Simulation summary

Compound & Space group & Functional & Remark & SrPb$_{2}$Te$_{3}$–SrPb$_{2}$Se$_{3}$ mixing energy (Immm endmembers as reference) [meV atom⁻¹] \\
\hline
Sr$_{2}$Pb$_{4}$Te$_{3}$Se$_{3}$ & C2/m & BLYP & doubtful: it includes the strain energy of another functional's geometry & 16.28 \\